## CrF4Na2 in P21/c
HSE06 results
remark: the magnetic order is undecided
magnetization M: 0.57 μ_B/atom

## Ba8Bi4O3 in C2
r²SCAN+rVV10 results
highest magnetic moment on any atom: 0.02 μB
magnetization: 0.02 T
magnitude of the spin polarisation P at the Fermi energy: 17 %

## Mg3SeTe2 in Cc
r²SCAN+rVV10 results
volumetric mass density: 3.67 g/cc
energy relative to competing phases: 17 meV atom⁻¹
cohesive energy: 3.34 eV/atom

## Ag3O6SbZn2 in R-3c
r2SCAN results
K0: 131 GPa

## BaSiN2 in Cmce
perturbation theory (r²SCAN) results
high-frequency dielectric constant ε∞ used in the AMSET calculation: 4.9

## Ag2P2Si in I-42d
G₀W₀@r²SCAN (with r²SCAN's spin-orbit coupling added) results
theoretical lowest direct energy gap at the G0W0 level including spin–orbit interaction: 0.56 eV
theoretical direct QP gap minus fundamental QP gap (G_0W_0, SOC included): 0.03 eV

## Hf3N4Na in P63/mmc
PBEsol results
volume: 12.2 Å3/atom

## Ga3Ti4Zn in Fmmm
phonons alone in r²SCAN, at 300 K results
conduction-electron mean free path at 300 K calculated with r2SCAN plus any correction for spin-orbit interaction: 5.3 nm
r2SCAN electron-phonon resistivity at 300 K, SOC-corrected where applicable: 23.68 uOhm cm

## ordered GeSe0.5S0.5 (10-2) in P21/m
r2SCAN results
surface energy per unit area: 0.13 J/m²

## Hf6C5N in C2/m
r²SCAN, for the best-conducting or the mean polarisation results
remark: above a zero of ε1 at 1.03 eV that is too damped to count
lowest plasmon excitation energy (polarization-averaged or polarized along the best-conducting direction): 16.77 eV

## AsPd2Se in P21/c
r2SCAN results
shear modulus G: 25 GPa
Young modulus: 68 GPa

## Ga4GeSb2Se in I-42m
strained cells' levels (r²SCAN, without spin-orbit coupling) results
electron deformation potential: 5.3 eV